DFT results

When monoclinic S12 W2 Y5 (No. 12) is calculated with r²SCAN, the average distance between W and its 6 nearest neighbours is 2.417 Å.
When monoclinic Se5 Te3 V1 W3 (No. 6) is calculated with r2SCAN+D3(BJ), the average distance between W and its 6 nearest neighbours is 2.604 Å.